Calculated properties

With r²SCAN ΔSCF, we obtain for a Zn atom (neighbours O at 1.98, 2.02 and 2.04 Å; H at 1.70 Å; nearest metal Zn at 2.92 Å; 1.7 Å from the defect) at an O vacancy holding one H (charge +1; as H on metal; the missing O was bonded to 2 In and 2 Zn; nearest metals In at 1.9 Å, Zn at 2.0 Å, Zn at 2.4 Å, In at 2.6 Å and Ga at 3.5 Å) in amorphous In-Ga-Zn oxide (In:Ga:Zn = 5:1:3) (remark: not checked against measurements; a learned potential made the glass; without the cell's charged background, about 0.2 eV higher per unit of positive charge) a core-level Zn 2p binding-energy shift (relative to its element's mean in the defect-free film) of 0.74 eV.
Calculations on a Zn atom (neighbours O at 1.90, 1.92, 1.96 and 2.38 Å; nearest metal Zn at 2.58 Å; 2.24 Å from the defect) at an O vacancy (charge +2; the missing O was bonded to 4 Zn; nearest metals Zn at 1.6 Å, Zn at 1.9 Å, Zn at 2.2 Å, Zn at 2.5 Å and Zn at 3.1 Å) in a-Ga-Zn-O (cation ratio Ga:Zn = 1:5) with r²SCAN ΔSCF (remark: not checked against measurements; a learned potential made the glass; includes a lasting rearrangement of the glass; without the cell's charged background, about 0.2 eV higher per unit of positive charge) yield a core-level Zn 2p binding-energy shift (relative to its element's mean in the defect-free film) of 0.59 eV.